Relaxed structures from a DFT study of the reaction Ge2H6(g) → GeH3* + GeH3* (dissociative adsorption; GeH3 goes to the B atom and GeH3 to the Ge atom) at the two atoms of one dimer (bare Ge and bare B) on otherwise H-covered Ge(001)-2×1

They can include metastable forms and reference structures, such as a clean host or a free molecule. Learned potentials proposed many of the starting structures, and made any amorphous part.

A slab (BGe111H46, net moment 1 μB), relaxed in r2SCAN+rVV10 with the first 64 atoms held:
158
Lattice="16.001 0 0 0 16.001 0 0 0 25" pbc="T T F"
H 2 0.829 6
H 6 0.829 6
H 10.001 0.829 6
H 14.001 0.829 6
H 2 3.171 6
H 6 3.171 6
H 10.001 3.171 6
H 14.001 3.171 6
H 2 4.829 6
H 6 4.829 6
H 10.001 4.829 6
H 14.001 4.829 6
H 2 7.171 6
H 6 7.171 6
H 10.001 7.171 6
H 14.001 7.171 6
H 2 8.83 6
H 6 8.83 6
H 10.001 8.83 6
H 14.001 8.83 6
H 2 11.172 6
H 6 11.172 6
H 10.001 11.172 6
H 14.001 11.172 6
H 2 12.83 6
H 6 12.83 6
H 10.001 12.83 6
H 14.001 12.83 6
H 2 15.172 6
H 6 15.172 6
H 10.001 15.172 6
H 14.001 15.172 6
Ge 2 2 7
Ge 6 2 7
Ge 10.001 2 7
Ge 14.001 2 7
Ge 2 6 7
Ge 6 6 7
Ge 10.001 6 7
Ge 14.001 6 7
Ge 2 10.001 7
Ge 6 10.001 7
Ge 10.001 10.001 7
Ge 14.001 10.001 7
Ge 2 14.001 7
Ge 6 14.001 7
Ge 10.001 14.001 7
Ge 14.001 14.001 7
Ge 0 2 8.414
Ge 4 2 8.414
Ge 8.001 2 8.414
Ge 12.001 2 8.414
Ge 0 6 8.414
Ge 4 6 8.414
Ge 8.001 6 8.414
Ge 12.001 6 8.414
Ge 0 10.001 8.414
Ge 4 10.001 8.414
Ge 8.001 10.001 8.414
Ge 12.001 10.001 8.414
Ge 0 14.001 8.414
Ge 4 14.001 8.414
Ge 8.001 14.001 8.414
Ge 12.001 14.001 8.414
Ge 4.032 0 9.823
Ge 7.974 0 9.828
Ge 12.034 0 9.823
Ge 15.969 0 9.824
Ge 4.032 4.001 9.825
Ge 7.97 4.002 9.825
Ge 12.043 3.999 9.818
Ge 15.966 4.003 9.826
Ge 4.025 8 9.822
Ge 7.956 8.001 9.813
Ge 12.031 8 9.822
Ge 15.967 8.001 9.818
Ge 4.032 12 9.825
Ge 7.97 11.999 9.825
Ge 12.043 12.001 9.818
Ge 15.966 11.998 9.826
Ge 1.999 4.001 11.149
Ge 10.012 3.985 11.137
Ge 1.994 8.001 11.148
Ge 9.984 8 11.128
Ge 1.999 12 11.149
Ge 10.012 12.016 11.137
Ge 2.001 0 11.15
Ge 10.009 0 11.157
Ge 6.002 0 11.322
Ge 13.999 0 11.325
Ge 6.002 4.002 11.327
Ge 13.998 4.013 11.333
Ge 5.993 8 11.318
Ge 14.005 8.001 11.317
Ge 6.002 11.999 11.327
Ge 13.998 11.988 11.333
Ge 2.001 2.001 12.512
Ge 10.009 2.001 12.517
Ge 1.991 6.001 12.512
Ge 10.001 6.004 12.492
Ge 1.991 10 12.512
Ge 10.003 9.996 12.492
Ge 2.001 14 12.512
Ge 10.009 14 12.517
Ge 6.001 2 12.787
Ge 14.001 2.006 12.783
Ge 5.989 6.01 12.789
Ge 13.973 6.019 12.797
Ge 5.989 9.991 12.788
Ge 13.973 9.982 12.797
Ge 6.002 14.001 12.787
Ge 14.001 13.995 12.783
Ge 0.118 2.001 14.071
Ge 3.881 2.001 14.074
Ge 8.124 1.999 14.072
Ge 11.889 2.038 14.082
Ge 0.105 6.004 14.068
Ge 3.87 6.002 14.073
Ge 8.112 5.994 14.071
Ge 11.864 6.162 14.119
Ge 11.866 9.84 14.118
Ge 0.106 9.998 14.067
Ge 3.871 9.998 14.074
Ge 8.112 10.007 14.07
Ge 0.118 14 14.071
Ge 3.881 14 14.074
Ge 8.124 14.002 14.072
Ge 11.889 13.963 14.083
B 11.114 8.001 14.694
Ge 9.081 8.001 15.078
Ge 0.75 0 15.332
Ge 3.246 0 15.334
Ge 8.763 0 15.332
Ge 11.26 0 15.332
Ge 0.746 4.005 15.33
Ge 3.241 4.001 15.334
Ge 8.754 4.003 15.327
Ge 11.244 4.084 15.322
Ge 0.745 8.001 15.332
Ge 3.238 8.001 15.336
Ge 11.245 11.918 15.322
Ge 0.746 11.997 15.33
Ge 3.242 12 15.334
Ge 8.754 11.998 15.327
H 0.215 -0.001 16.774
H 3.78 0.001 16.777
H 8.227 -0.001 16.774
H 11.782 0.001 16.78
H 0.212 4 16.773
H 3.776 4.004 16.776
H 8.216 4.013 16.767
H 11.771 4.065 16.769
H 0.21 8 16.775
H 3.776 8.001 16.777
H 11.772 11.937 16.768
H 0.212 12 16.773
H 3.777 11.998 16.776
H 8.216 11.986 16.767

A slab (BGe113H52, net moment 1 μB), relaxed in r2SCAN+rVV10 with the first 64 atoms held:
166
Lattice="16.001 0 0 0 16.001 0 0 0 25" pbc="T T F"
H 2 0.829 6
H 6 0.829 6
H 10.001 0.829 6
H 14.001 0.829 6
H 2 3.171 6
H 6 3.171 6
H 10.001 3.171 6
H 14.001 3.171 6
H 2 4.829 6
H 6 4.829 6
H 10.001 4.829 6
H 14.001 4.829 6
H 2 7.171 6
H 6 7.171 6
H 10.001 7.171 6
H 14.001 7.171 6
H 2 8.83 6
H 6 8.83 6
H 10.001 8.83 6
H 14.001 8.83 6
H 2 11.172 6
H 6 11.172 6
H 10.001 11.172 6
H 14.001 11.172 6
H 2 12.83 6
H 6 12.83 6
H 10.001 12.83 6
H 14.001 12.83 6
H 2 15.172 6
H 6 15.172 6
H 10.001 15.172 6
H 14.001 15.172 6
Ge 2 2 7
Ge 6 2 7
Ge 10.001 2 7
Ge 14.001 2 7
Ge 2 6 7
Ge 6 6 7
Ge 10.001 6 7
Ge 14.001 6 7
Ge 2 10.001 7
Ge 6 10.001 7
Ge 10.001 10.001 7
Ge 14.001 10.001 7
Ge 2 14.001 7
Ge 6 14.001 7
Ge 10.001 14.001 7
Ge 14.001 14.001 7
Ge 0 2 8.414
Ge 4 2 8.414
Ge 8.001 2 8.414
Ge 12.001 2 8.414
Ge 0 6 8.414
Ge 4 6 8.414
Ge 8.001 6 8.414
Ge 12.001 6 8.414
Ge 0 10.001 8.414
Ge 4 10.001 8.414
Ge 8.001 10.001 8.414
Ge 12.001 10.001 8.414
Ge 0 14.001 8.414
Ge 4 14.001 8.414
Ge 8.001 14.001 8.414
Ge 12.001 14.001 8.414
Ge 4.033 0.001 9.824
Ge 7.972 -0.001 9.827
Ge 12.033 -0.001 9.824
Ge 15.97 -0.001 9.824
Ge 4.038 4.004 9.829
Ge 7.973 4.002 9.827
Ge 12.041 3.999 9.819
Ge 15.966 4.004 9.829
Ge 4.026 8 9.822
Ge 7.954 7.998 9.808
Ge 12.035 8 9.817
Ge 15.973 8.001 9.816
Ge 4.029 11.999 9.825
Ge 7.963 12.001 9.823
Ge 12.043 12.002 9.817
Ge 15.962 11.995 9.83
Ge 10.014 3.996 11.143
Ge 9.986 7.99 11.113
Ge 10.01 12.024 11.128
Ge 2.001 0.001 11.15
Ge 10.006 0.002 11.157
Ge 2.002 4.002 11.151
Ge 1.997 8 11.151
Ge 1.996 11.999 11.153
Ge 6.002 0.006 11.325
Ge 6.011 4.013 11.337
Ge 13.994 4.013 11.335
Ge 5.994 7.999 11.316
Ge 14.01 7.997 11.306
Ge 5.999 12.002 11.328
Ge 13.988 11.982 11.342
Ge 14 15.997 11.322
Ge 9.969 10.001 12.445
Ge 2.003 2.002 12.513
Ge 10.005 2.005 12.516
Ge 1.999 6.002 12.517
Ge 10.008 6.003 12.487
Ge 1.988 9.998 12.516
Ge 1.999 14.001 12.514
Ge 10.005 14.001 12.521
Ge 6.008 2.007 12.792
Ge 14.002 2.001 12.779
Ge 6.017 6.022 12.805
Ge 13.973 6.027 12.795
Ge 5.987 9.99 12.783
Ge 13.963 9.962 12.805
Ge 6.001 14.005 12.787
Ge 13.996 13.993 12.787
Ge 11.785 9.83 14.048
Ge 8.133 10.007 14.027
Ge 0.118 2.001 14.069
Ge 3.883 2.003 14.075
Ge 8.129 2.019 14.083
Ge 11.889 2.027 14.071
Ge 0.106 6.004 14.067
Ge 3.884 6.006 14.079
Ge 8.163 6.038 14.075
Ge 11.845 6.187 14.084
Ge 0.099 9.994 14.075
Ge 3.872 9.997 14.079
Ge 0.115 14.001 14.072
Ge 3.88 14.001 14.075
Ge 8.12 14.009 14.075
Ge 11.884 13.956 14.087
B 11.193 7.963 15.103
Ge 0.75 0.001 15.331
Ge 3.245 0.002 15.334
Ge 8.763 0.009 15.333
Ge 0.746 4.004 15.329
Ge 3.243 4.003 15.335
Ge 8.78 4.032 15.332
Ge 11.279 4.083 15.301
Ge 0.745 7.998 15.336
Ge 3.237 8 15.343
Ge 8.997 8.044 15.262
Ge 11.239 11.899 15.311
Ge 0.743 11.998 15.331
Ge 3.24 12 15.334
Ge 8.747 11.992 15.31
Ge 11.26 15.999 15.331
H 11.922 8.463 16.025
H 11.811 3.995 16.745
H 8.195 11.968 16.746
H 0.214 0.001 16.773
H 3.779 0 16.777
H 8.23 0.002 16.776
H 11.786 0.005 16.778
H 0.21 4.001 16.772
H 3.776 4.003 16.779
H 8.245 4.031 16.775
H 0.209 7.995 16.779
H 3.761 8.004 16.789
H 11.764 11.911 16.76
H 0.209 12.002 16.775
H 3.773 11.999 16.778
Ge 11.332 7.135 17.118
H 6.418 8.348 17.122
H 12.749 6.577 17.377
Ge 7.904 8.149 17.431
H 11.004 8.164 18.225
H 8.061 6.877 18.262
H 8.389 9.334 18.263
